Calculated properties

K2SiF2Cl4 (space group C2/m) by r2SCAN -> mean electronic relative permittivity 2.374, long-wavelength refractive index (mean over directions) 1.541